When Cs2Li3I5 in C2/m is calculated with WC, the harmonic average of the effective mass of holes over crystal directions is 0.879 m₀.